YLaN$_{2}$ (C2/m), strained +0.75% in shear between [010] and [001]; PET-MAD-S 1.6+D3(BJ) (machine-learned potential); E$_{strained}$ − E$_{unstrained}$ 0.292 meV atom⁻¹; shear stress τ 0.723 GPa
CrTi$_{2}$N$_{3}$ (C2/m), strained +1.5% in shear between [010] and [001]; PET-OMat-S (machine-learned potential); E$_{strained}$ − E$_{unstrained}$ 0.687 meV atom⁻¹; shear stress τ 1.745 GPa
gallium orthophosphate (I-4); DFT (r2SCAN); electron effective mass 0.55 mₑ
NaLiTa2O6 (R3), -1% biaxial strain in the (10-10) plane; AM05; harmonic average of the effective mass of holes over crystal directions 2.474 mₑ
CaSrF$_{4}$ (R-3m), biaxially strained by +1.5% in the (0001) plane; DFT-PBEsol; perpendicular strain ε$_{⊥}$ along the (0001) normal -1.392 %
ZnCd$_{2}$MgSe$_{4}$ (Amm2), uniaxial [100] strain of -3.6%; DFT-PBEsol (remark: doubtful); mean high-frequency relative permittivity 7.023; polarization-averaged long-wavelength refractive index 2.650
Nb$_{7}$HfC$_{2}$N$_{6}$ (Pmm2), at 15 GPa; revTPSS; cell volume per atom 10.7 A^3/atom
TaTiC$_{2}$ (C2/m), uniaxial [001] strain of +2.25%; PET-OMAD-S (machine-learned potential); E$_{strained}$ − E$_{unstrained}$ 5.866 meV atom⁻¹; uniaxial stress (+ tensile, − compressive) 8.199 GPa